{"formula": "Li2Sr6Cd", "sg": "Fmmm", "xc": "r²SCAN", "enthalpy of formation [eV/atom]": -0.07}
{"formula": "ZrAg2SrCl8", "sg": "P-1", "xc": "r²SCAN+rVV10", "enthalpy of formation [eV/atom]": -1.81}
{"formula": "NbTl2SCl5", "sg": "I4mm", "xc": "r²SCAN+rVV10", "enthalpy of formation [eV/atom]": -1.38}
{"formula": "MoRbCsO4", "sg": "P21/m", "xc": "r²SCAN", "enthalpy of formation [eV/atom]": -2.26}
{"formula": "PuScSrO6", "sg": "P-31c", "xc": "r²SCAN+U", "enthalpy of formation [eV/atom]": -3.02}
{"formula": "Nb7Mg5La3Ba9O36", "sg": "Pmm2", "xc": "r²SCAN", "enthalpy of formation [eV/atom]": -3.23}
{"formula": "Pd8SrP2", "sg": "C2/m", "xc": "r²SCAN", "enthalpy of formation [eV/atom]": -0.61}
{"formula": "C8H5Mn2NO8", "sg": "P-1", "xc": "r²SCAN+rVV10", "enthalpy of formation [eV/atom]": -0.89}
{"formula": "Mn8Ca5Sr3O21", "sg": "P1", "xc": "r²SCAN+U", "enthalpy of formation [eV/atom]": -2.53}
{"formula": "ordered W0.5Mo0.5Rh", "sg": "Pmm2", "xc": "r²SCAN", "enthalpy of formation [eV/atom]": -0.17}
{"formula": "ZnRh6Cr5", "sg": "Immm", "xc": "r²SCAN", "enthalpy of formation [eV/atom]": -0.18}
{"formula": "CsKTlCl3", "sg": "P21/m", "xc": "r²SCAN+rVV10", "enthalpy of formation [eV/atom]": -1.90}
{"formula": "Mn4Hf3Si4", "sg": "Immm", "xc": "r²SCAN", "enthalpy of formation [eV/atom]": -0.61}
{"formula": "BaCu(TeO3)2", "sg": "C2/c", "xc": "r²SCAN+U", "enthalpy of formation [eV/atom]": -1.61}
{"formula": "AlNi9Si2", "sg": "P4/mmm", "xc": "r²SCAN", "enthalpy of formation [eV/atom]": -0.43}
{"formula": "Li8CoN3", "sg": "C2/m", "xc": "r²SCAN", "enthalpy of formation [eV/atom]": -0.44}
{"formula": "Cu3Ag17", "sg": "P1", "xc": "r²SCAN", "enthalpy of formation [eV/atom]": 0.05}
{"formula": "CaPaNi2P2", "sg": "P-3m1", "xc": "r²SCAN", "enthalpy of formation [eV/atom]": -1.16}
{"formula": "ordered Ta0.5Nb0.5Rh", "sg": "P4/mmm", "xc": "r²SCAN", "enthalpy of formation [eV/atom]": -0.48}
{"formula": "Mg2PtZn", "sg": "I-4m2", "xc": "r²SCAN", "enthalpy of formation [eV/atom]": -0.55}
{"formula": "NbTiO4", "sg": "Cm", "xc": "r²SCAN+U", "enthalpy of formation [eV/atom]": -3.08}
{"formula": "In3PdSc6", "sg": "P21/m", "xc": "r²SCAN", "enthalpy of formation [eV/atom]": -0.51}
{"formula": "Cu9S8", "sg": "Fm-3m", "xc": "r²SCAN", "enthalpy of formation [eV/atom]": -0.22}
{"formula": "Al4Ga3AuSr2", "sg": "P-4m2", "xc": "r²SCAN", "enthalpy of formation [eV/atom]": -0.48}
{"formula": "Sr2Mg3Ir2", "sg": "C2/m", "xc": "r²SCAN", "enthalpy of formation [eV/atom]": -0.30}
{"formula": "Ca2Cu4SnSb3", "sg": "P-4m2", "xc": "r²SCAN", "enthalpy of formation [eV/atom]": -0.43}
{"formula": "ordered MnNiGe0.25Si0.75", "sg": "Pm", "xc": "r²SCAN", "enthalpy of formation [eV/atom]": -0.47}
{"formula": "Ta2Ni9Ge", "sg": "P4/mmm", "xc": "r²SCAN", "enthalpy of formation [eV/atom]": -0.26}
{"formula": "AgNi3Ti8", "sg": "P4/mmm", "xc": "r²SCAN", "enthalpy of formation [eV/atom]": -0.22}
{"formula": "Sn3ZnAg12", "sg": "P4/mmm", "xc": "r²SCAN", "enthalpy of formation [eV/atom]": 0.04}
{"formula": "Zn4AgMg", "sg": "F-43m", "xc": "r²SCAN", "enthalpy of formation [eV/atom]": -0.11}
{"formula": "Ga2Cr3VC2", "sg": "P3m1", "xc": "r²SCAN", "enthalpy of formation [eV/atom]": -0.21}